Computed values

Q: What does SevenNet-l3i5 (machine-learned potential) give for LaYTa2O8 in C2, No. 5?
A: The min. optical phonon freq. at Γ (imag. as negative) is 100.2 1/cm.

Q: What does PBEsol give for ordered In0.75Ga0.25P0.25Sb0.5As0.25 in Pmm2, No. 25 (-3% [001] uniaxial strain)?
A: The min. optical phonon freq. at Γ (imag. as negative) is 39.34 1/cm.

Q: What does MACE-MPA-0 (machine-learned potential) give for Ba2GaTaO6 in P4/mmm, No. 123 (-1.2% isotropic strain within the (100) plane)?
A: The min. optical phonon freq. at Γ (imag. as negative) is 51.57 1/cm.

Q: What does GFN1-xTB (tight binding) give for ordered Hf0.2Ti0.8N in R-3m, No. 166?
A: The min. optical phonon freq. at Γ (imag. as negative) is 81.40 1/cm.